formula & space group & theory & result \\
\hline
In3Zr2 & P4/m & r²SCAN & E_f -0.42 eV per atom \\
Fe6AlSn & P4/mmm & r²SCAN & shear elastic modulus 39 GPa; modulus of elasticity in tension 107 GPa \\